First-principles data

crystal  space group  method  remark  static permittivity
Zn2HgMgSe4  I-42m  DFT-PBEsol  doubtful  12